Compound  Space group  Case  Method  Remark  Formation energy E_f [eV]
Ge5 Sn1  Pmm2, orthorhombic  neutral Sn vacancy, 24-atom host supercell, Sn-rich regime  HSE06  doubtful: it includes the strain energy of another functional's geometry  2.9
Cu2 O1 Sc6  P2_1/c, monoclinic  neutral H at an interstitial site, vs. pure elements, 36 atoms/cell  r2SCAN  -  -0.6
Co1 Ir4  C2/m, monoclinic  neutral Ir vacancy, 30-atom host supercell, Co-rich regime  SevenNet-0 (machine-learned potential)  -  1.6
KInH  R-3m  neutral Kr interstitial, 24-atom cell, from the pure elements  MACE-MPA-0 (machine-learned potential)  -  -0.7
C4 Mo1 Nb2 Ti1  I-4m2, tetragonal  neutral Ti on the Nb site (site 2 of 2), vs. pure elements, 32 atoms/cell  PBEsol  -  -0.9
Ag5 Al1  Cmmm, orthorhombic  neutral Ag vacancy (site 3 of 3), 36-atom host supercell, Ag-rich regime  AM05  doubtful: it includes the strain energy of another functional's geometry  1.2
Ga3 La2 Pt4 Zn1  P-4m2, tetragonal  neutral La on the Ga site (5-fold site), vs. pure elements, 30 atoms/cell  HSE06  doubtful: it includes the strain energy of another functional's geometry  1.7
Pd5 Se1 Sn1  P4/mmm, tetragonal  neutral Pd vacancy (12-fold site), vs. pure elements, 28 atoms/cell  r2SCAN+rVV10  doubtful: it includes the strain energy of another functional's geometry  1.1